DFT results

Crystal, System, Theory, Remark, Isotropic ²⁹Si hyperfine coupling a [MHz], Axial ²⁹Si hyperfine coupling b (A∥ = a + 2b) [MHz]
4H-SiC, "Au interstitial (Auᵢ), 4H polytype, charge +2, spin 1/2, about Cs symmetry, nucleus: Si with 4 C at 1.83 to 1.90 Å, 1.83 Å from the atom with the most spin", DD-PBE0 on HSE06 geometries, the isotropic part lacks core polarization, 19.2, 0.13